lithium indium germanide (LiInGe2) [P6_3/mmc] by DFT (r2SCAN) → ΔEf -0.09 eV/atom
Th2IrH3O2 [I4mm] by hybrid DFT (HSE06) → theoretical bandgap energy 0.00 eV